Simulation summary

Compound, Space group, Theory, Result
RuSeS, "Pmn21, orthorhombic", r²SCAN, nearest neighbours (Ru–S) 2.36 Å; nearest neighbours (Se–S) 2.40 Å
Rh2PtZn3, P4/mmm, r²SCAN, nearest neighbours (Rh–Zn) 2.57 Å; nearest neighbours (Pt–Zn) 2.64 Å
YFe2SiP, I4mm, r²SCAN, nearest neighbours (Fe–P) 2.28 Å; nearest neighbours (Fe–Si) 2.31 Å; nearest neighbours (Y–P) 3.00 Å
CuNi3O6, "Cmmm, orthorhombic", r2SCAN+U, nearest neighbours (Ni–O) 1.80 Å; nearest neighbours (Cu–O) 1.89 Å
Ru2ZrAl, "P4/mmm, tetragonal", r²SCAN, nearest neighbours (Ru–Al) 2.71 Å; nearest neighbours (Ru–Zr) 2.71 Å
Fe2(O2)F5, "Imma, orthorhombic", r2SCAN+U, nearest neighbours (O–O) 1.23 Å; nearest neighbours (Fe–F) 1.93 Å
Sr2Cu2Ga3, C2/m, r²SCAN, nearest neighbours (Cu–Ga) 2.48 Å; nearest neighbours (Sr–Cu) 3.10 Å
LaMnPt2, "R-3m, rhombohedral", r²SCAN, nearest neighbours (Mn–Pt) 2.63 Å; nearest neighbours (La–Pt) 3.15 Å